Simulation summary

Compound & Symmetry & System & Theory & Remark & Result \\
\hline
indium aluminum nitride In₂AlN₃ & #164 & P = 2 GPa & PBE & doubtful & total (electronic + ionic) dielectric constant 36.2 \\
ordered Si₁.₅Ge₀.₅C & #44 & (001) in-plane biaxial strain of -3% & PBE & - & electronic density of states near the Fermi level (within about 0.2 eV) 0.130 states/eV per atom; average in-plane stress (σ_xx + σ_yy)/2 (tensile > 0) -6.755 GPa \\